First-principles data

Ba2ScSbO6 [Fm-3m], +2.25% biaxial strain in the (001) plane by DFT-r2SCAN => energy relative to the unstrained cell 12.72 meV/atom, mean in-plane stress, positive in tension 6.211 GPa
GePTe3 [R-3], +3% biaxial strain in the (0001) plane by PET-OMAD-S+D3(BJ) (machine-learned potential) (remark: without LO-TO splitting) => highest zone-center phonon 285 cm⁻¹
K2BiIO6 [Fm-3m, cubic] by DFT (LDA) (remark: without LO-TO splitting) => highest zone-center phonon 646 cm⁻¹
Ga4BAs4Sb [R3m] by DFT-PBEsol (remark: without LO-TO splitting) => highest zone-center phonon 603 cm⁻¹
NbS [I41md, tetragonal] by DFT-r2SCAN => lowest optical phonon at the zone centre (negative if imaginary) 157.9 cm⁻¹, resistivity from phonons at 300 K (in the basal plane) 30.31 μΩ cm, resistivity from phonons at 300 K (along c) 57.79 μΩ cm, electron-phonon coupling constant λ 0.763, electrons' mean free path at 300 K 3.425 nm
RuRh [Pmma, orthorhombic] by DFT-PBEsol => electron-phonon coupling constant λ 0.486, electrons' mean free path at 300 K 5.880 nm
MgCdSi2P4 [I-4], +1.2% biaxial strain in the (001) plane by DFT-HSE06 => lowest optical phonon at the zone centre (negative if imaginary) 93.30 cm⁻¹
Na2LaTlI6 [R3, rhombohedral] by DFT (LDA) (remark: doubtful: it includes the strain energy of another functional's geometry) => formation energy -1.47 eV per atom
cubic MnZrF6, +0.5% biaxial strain in the (001) plane by DFT-PBEsol => calculated band gap 2.40 eV
CuAl4 [R-3m], on the lattice of AgAl4 by BEEF-vdW => resistivity times mean free path, ρλ (along c) 8.913 10⁻¹⁶ Ω m²
ScAlPAs [Cc, monoclinic] by rev-vdW-DF2 => hole mass (harmonic mean over directions) 1.516 m_e
Sb3Se2 [R-3m], -1.2% biaxial strain in the (0001) plane by r2SCAN+SOC => calculated band gap 0.00 eV
HfSe [P-6m2, hexagonal] by DFT-HSE06 => volume 19.2 Å³ per atom
ordered Sc0.2Ga0.8N [I-4m2, tetragonal] by PET-OMat-S+D3(BJ) (machine-learned potential) => bulk modulus 166 GPa
AuInPd2 [P4mm, tetragonal] by HISS+SOC (remark: doubtful) => mean Fermi velocity 9.902 10⁵ m/s
NaZnCl3 [R-3, rhombohedral] by HISS (remark: doubtful) => hole mass (harmonic mean over directions) 1.561 m_e
Cu2ZnSnSeTe3 [Cm, monoclinic], +3% biaxial strain in the (001) plane, other dimensions held by DFT-HSE06 (remark: doubtful) => calculated smallest direct gap 0.452 eV
AsGaO2S [P4mm, tetragonal] by MGGAC => electron effective mass 0.27 electron masses
TiPt2Al [Fm-3m, cubic], on the lattice of TiCu2Al by mBEEF => density of states within about 0.2 eV of the Fermi level 0.704 states/eV per atom, mean Fermi velocity 4.512 10⁵ m/s
Hg3Zn2Te5 [I-4m2], -1.2% uniaxial strain along [001] by DFT-HSE06 => calculated band gap 0.69 eV
CaLa2Te3 [P-3m1, trigonal], +1.8% shear strain between [0001] and [1-100] by DFT-PBEsol => density of states within about 0.2 eV of the Fermi level 0.491 states/eV per atom, energy relative to the unstrained cell 1.465 meV/atom, shear stress 0.815 GPa
WNiB [Cmcm, orthorhombic], on the lattice of TaNiB by r2SCAN+rVV10 => density of states within about 0.2 eV of the Fermi level 0.496 states/eV per atom
CdGaAsSe [R3m, rhombohedral] by DFT-PBEsol => volume 25.2 Å³ per atom
InAl4P3As2 [Imm2], -2.4% biaxial strain in the (001) plane by GFN1-xTB (tight binding) (remark: without LO-TO splitting) => highest zone-center phonon 430 cm⁻¹
Rb2ScInI4Br2 [P-1, triclinic] by DFT-HSE06 => calculated smallest direct gap 2.904 eV
SrPd2SiAs [I4mm, tetragonal] by optB88-vdW => volume 19.7 Å³ per atom
CsLiPdF6 [P312] by SevenNet-0 (machine-learned potential) => formation energy -2.07 eV per atom
NbO [Pm-3m, cubic], +3% biaxial strain in the (110) plane, other dimensions held by DFT-PBEsol => lowest optical phonon at the zone centre (negative if imaginary) 128.6 cm⁻¹
CaRh3Ga2 [P6/mmm, hexagonal], on the lattice of LaRh3Ga2 by HISS+SOC (remark: doubtful) => density of states within about 0.2 eV of the Fermi level 0.315 states/eV per atom
MgHfCu2Ga2 [P-3m1, trigonal] by DFT-r2SCAN => formation energy -0.34 eV per atom
TiNb3 [Fm-3m, cubic] by PET-OMAD-S (machine-learned potential) (remark: without LO-TO splitting) => highest zone-center phonon 223 cm⁻¹
BiSbOS2 [P4/nmm, tetragonal] by r2SCAN+D3(BJ) => electron effective mass 0.11 electron masses